NiAs-type BaO (P63/mmc), P_O, 1/24 substitution by hybrid DFT (HSE06) → lattice parameter along the a axis 3.826 Å, c-axis length 6.642 Å, ⟨d⟩ from the doped site to its 6 NNs 3.031 Å, relative variation of the volume per atom 3.092 %
BaPdSiGe2 (I4mm), As_Ge, 1/10 substitution by hybrid DFT (HSE06) → N(E) within ~0.4 eV of EF 0.301 states/eV per atom
cubic ZnTe, Si_Te, 1/16 substitution by DD-RSH-CAM (remark: doubtful) → net spin magnetization integrated over the cell 0.250 μ_B, largest local spin magnetic moment μ_spin 0.040 μ_B
YbHg2, (11-20)-oriented film, thickness ≈ 10 Å, Ag substituted for the outermost Hg by DFT (PBEsol) (remark: doubtful) → N(E) within ~0.2 eV of EF 1.401 states/eV per atom
Mg2RhSi (P63/mmc) by DFT (r2SCAN) → lattice parameter along the a axis 4.165 Å, c-axis length 8.879 Å
Rh6CoPt2, (100) film, about 11 Å thick (on the ordered crystal's own axes), with Ir for the outermost Rh by HISS → calculated Eg 0.00 eV
Sc6GeS5 (C2/m) by DFT (r2SCAN) → formation energy -1.97 eV per atom
rock-salt InP (Fm-3m), Ni_In, 1/16 substitution by optB86b-vdW (remark: doubtful: it includes the strain energy of another functional's geometry) → ΔE_sub 0.07 eV
TaNi3 (Pm-3n) by HSEsol → N(E) within ~0.4 eV of EF 0.514 states/eV per atom
Ta3Al2 (P4/mbm), (100) surface, 6.9 Å film by hybrid DFT (HSE06) (remark: doubtful: it includes the strain energy of another functional's geometry) → surface energy per unit area 2.96 J/m2
SnHfSe3 (P21/m), two-dimensional crystal, 2 ML by DFT (LDA) → ionization potential 5.18 eV
LaAgCdP2 (P3m1), Mg_Ag, 1/9 substitution by DFT (PBEsol) (remark: doubtful) → ΔE_sub -0.53 eV